{"formula": "Hf₆TiMoC₆N₂", "sg": "Imm2", "xc": "PET-OMat-S (machine-learned potential)", "Θ_D (elastic) [K]": 555.0}
{"formula": "CaZnSbH", "sg": "R-3m", "xc": "DFT (PBEsol)", "Θ_D (elastic) [K]": 318.4}
{"formula": "CuAgSi4P6", "sg": "Cm", "xc": "r2SCAN meta-GGA", "Θ_D (elastic) [K]": 488.3}
{"formula": "V5Pd", "sg": "C2/m", "xc": "DFT (PBEsol)", "Θ_D (elastic) [K]": 436.2}
{"formula": "Pt₄Zn₂InGa", "sg": "Amm2", "xc": "PET-OMAD-S (machine-learned potential)", "Θ_D (elastic) [K]": 249.2}
{"formula": "BaPtGaPbGe", "sg": "Aem2", "xc": "PET-OMAD-S (machine-learned potential)", "Θ_D (elastic) [K]": 199.9}
{"formula": "SrIrZnSn", "sg": "R3m", "xc": "DFT (PBEsol)", "Θ_D (elastic) [K]": 217.3}
{"formula": "ordered InP₀.₂₅As₀.₇₅", "sg": "Pmn2₁", "xc": "PET-MAD-S 1.6 (machine-learned potential)", "Θ_D (elastic) [K]": 239.5}
{"formula": "Na3AgAu2C6", "sg": "C2/m", "xc": "HSE06 hybrid DFT", "Θ_D (elastic) [K]": 267.7}
{"formula": "ordered AlTe₀.₂₅S₀.₇₅", "sg": "Pm-3m", "xc": "PET-OMat-S (machine-learned potential)", "Θ_D (elastic) [K]": 347.3}
{"formula": "Rb6TeSF2", "sg": "Fm-3m", "xc": "PET-MAD-S 1.6+D3(BJ) (machine-learned potential)", "Θ_D (elastic) [K]": 195.7}
{"formula": "Sc₆As₅Se", "sg": "C2/m", "xc": "DFT (PBEsol)", "Θ_D (elastic) [K]": 422.7}
{"formula": "MoNi₂Zn", "sg": "P4/mmm", "xc": "DFT (PBEsol)", "Θ_D (elastic) [K]": 464.1}
{"formula": "V₃C", "sg": "Cmcm", "xc": "DFT (PBEsol)", "Θ_D (elastic) [K]": 710.1}
{"formula": "V5Cu", "sg": "P2/m", "xc": "r2SCAN meta-GGA", "Θ_D (elastic) [K]": 403.8}
{"formula": "Sc₃As₂S", "sg": "Immm", "xc": "DFT (PBEsol)", "Θ_D (elastic) [K]": 462.5}